## ScAl3 [No. 221], oxygen trapped by the scandium vacancy, O next to 3 Al
PBEsol on rescaled r²SCAN geometries results
remark: not checked against measurements
binding energy E_b between the vacancy and the O interstitial (zero-point vibrations omitted, positive if binding is favourable): 0.23 eV
zero-point-corrected vacancy binding energy E_bind of interstitial O (ZPE from r2SCAN, positive when binding is favorable): 0.23 eV

## AlTi2C [No. 194], oxygen trapped by the titanium vacancy, O next to 3 Ti, one Al atom moved from its own site to a site of Ti
PBEsol on rescaled r²SCAN geometries results
remark: not checked against measurements; the lone vacancy reconstructs, with one Al atom moved from its own site to a site of Ti
binding energy E_b between the vacancy and the O interstitial (zero-point vibrations omitted, positive if binding is favourable): 0.61 eV
zero-point-corrected vacancy binding energy E_bind of interstitial O (ZPE from r2SCAN, positive when binding is favorable): 0.61 eV